Simulation summary

ordered Ta0.75Nb1.25N3 (space group Pm, no. 6)
functional: r2SCAN+SOC
remark: doubtful: it includes the strain energy of another functional's geometry
enthalpy of mixing ΔH_mix from the Pnma end members Ta2N3 and Nb2N3: -7.838 meV/atom